Computed values

1. Pb2CdSeTe2 in P3m1: PET-MAD-S 1.6 (machine-learned potential) frequency of the lowest Γ-point optical mode (negative values denote imaginary frequencies) 38.85 cm^-1
2. ordered Cd0.2Hg0.8Se0.8Te0.2 in I-4m2: PET-OMat-S (machine-learned potential) frequency of the lowest Γ-point optical mode (negative values denote imaginary frequencies) 19.80 cm^-1
3. MgNb2Ir3 in P4/mmm: DFT (PBEsol) frequency of the lowest Γ-point optical mode (negative values denote imaginary frequencies) 75.14 cm^-1
4. Ni2CuIn in I-4m2: PET-OMat-S (machine-learned potential) frequency of the lowest Γ-point optical mode (negative values denote imaginary frequencies) 127.8 cm^-1
5. Pt4NiAg in P4/mmm: MACE-MPA-0 (machine-learned potential) frequency of the lowest Γ-point optical mode (negative values denote imaginary frequencies) 49.14 cm^-1
6. TiPd4Ni3Ge4 in P-42m: DFT (PBEsol) frequency of the lowest Γ-point optical mode (negative values denote imaginary frequencies) 43.19 cm^-1
7. Rh8Co in I4/mmm: DFT (PBEsol) (remark: not the ground state) frequency of the lowest Γ-point optical mode (negative values denote imaginary frequencies) 142.7 cm^-1
8. CaO4 in P2/m: DFT (PBEsol) frequency of the lowest Γ-point optical mode (negative values denote imaginary frequencies) 72.12 cm^-1